{"formula": "YPd2Al", "sg": "P6_3/mmc", "case": "at 9 GPa", "xc": "SCAN", "near-Fermi-level density of states (DOS, window half-width ≈ 0.2 eV) [states/eV per atom]": 0.531}
{"formula": "cobalt(II) telluride", "sg": "P6_3/mmc", "xc": "GGA-PBEsol", "volume [Å3/atom]": 16.7}
{"formula": "RhSi2", "sg": "Fm-3m", "xc": "GGA-PBEsol", "lowest Γ-point phonon frequency excluding acoustic modes (imaginary reported as negative) [1/cm]": 275.6}
{"formula": "GaBAs2", "sg": "R3m", "case": "+1% biaxial strain in (10-10), no Poisson relaxation", "xc": "r²SCAN", "mean nearest-neighbour distance [Å]": 2.189, "minimum first-shell distance around B [Å]": 2.083, "longest center-to-vertex distance in the B coordination polyhedron [Å]": 2.251}
{"formula": "BeCd2STe2", "sg": "I-4m2", "xc": "LDA", "remark": "without LO-TO splitting", "ω_max(Γ) [1/cm]": 468}
{"formula": "GdYIr3Ga", "sg": "R3m", "case": "at 4 GPa", "xc": "PET-OMat-S (machine-learned potential)", "lowest Γ-point phonon frequency excluding acoustic modes (imaginary reported as negative) [1/cm]": 55.50}
{"formula": "Cd3SSeTe", "sg": "Imm2", "xc": "revTPSS", "conduction-band effective mass [m0]": 0.08}
{"formula": "ordered Mg0.5Zn1.5SiO4", "sg": "Cm", "xc": "r²SCAN", "volume [Å3/atom]": 8.9}
{"formula": "Al2B", "sg": "R-3m", "xc": "r2SCAN+D3(BJ)", "product of resistivity and electron mean free path along the c direction [10⁻¹⁶ Ω m²]": 7.356}
{"formula": "K3SeO4H", "sg": "P-43m", "xc": "LDA", "volume [Å3/atom]": 18.0}
{"formula": "AgZnAsSe4", "sg": "I-4", "xc": "SevenNet-l3i5 (machine-learned potential)", "remark": "without LO-TO splitting", "ω_max(Γ) [1/cm]": 262}
{"formula": "ordered AgI0.25Cl0.25Br0.5", "sg": "I-4", "xc": "PET-OMat-S (machine-learned potential)", "volume [Å3/atom]": 31.6}
{"formula": "CsLiMgO2", "sg": "C2/m", "xc": "GGA-PBEsol", "volume [Å3/atom]": 15.0}
{"formula": "BiSbO3", "sg": "Pna2_1", "xc": "r²SCAN", "average ε∞": 4.937, "isotropically averaged refractive index n(λ → ∞)": 2.222}
{"formula": "AgCu5", "sg": "P4/mmm", "xc": "HSE", "near-Fermi-level density of states (DOS, window half-width ≈ 0.2 eV) [states/eV per atom]": 0.235}
{"formula": "Mg3BAsO3", "sg": "P6_3/mmc", "xc": "r²SCAN", "heat of formation [eV/atom]": -2.11}